We ran HISS on vanadium at the Si position next to Cl at the C position in 4H-SiC (P6_3mc) (on h-site C and h-site Si, spin moment 2 μB for charge 0 and 3 μB for charge -1, metastable state at charge 0) (remark: the spin is unsure; depends on the cell's size; from an extrapolated curve; such barriers missed their lab check, and real ones can be far lower) and found that its classical electron capture barrier at charge 0 from the configuration coordinate diagram is 0.01 eV.
When Ir at the Ga position in β-Ga2O3 (C2/m) (Ga site with O coordination number 6 and average bond distance 2.00 Å, supercell moment 2 μB for charge +2, 1 μB for charge +1) is calculated with DFT-r2SCAN (remark: such barriers missed their lab check, and real ones can be far lower), the classical electron capture barrier at charge +2 from the configuration coordinate diagram is 1.14 eV and the Marcus barrier height for electron trapping at the defect with charge +2 is 1.26 eV.
We ran HISS on Cr at the Ti position in rutile (TiO2) (total spin moment of 1 μB in the +1 charge state and 2 μB in the 0 charge state) (remark: depends on the cell's size; the host also self-traps holes; such barriers missed their lab check, and real ones can be far lower) and found that its ΔEb for hole capture, q = 0 (classical, from potential energy curves along the configuration coordinate) is 0.03 eV and its Marcus activation energy for hole capture by the defect in charge state 0 is 0.03 eV.
When Os at the In position in bixbyite In2O3 (Ia-3) (In site with O coordination number 6 and average bond distance 2.18 Å, supercell moment 3 μB for charge +2, 2 μB for charge +1) is calculated with DD-r²SCAN (remark: from an extrapolated curve; such barriers missed their lab check, and real ones can be far lower), the classical electron capture barrier at charge +2 from the configuration coordinate diagram is 0.01 eV.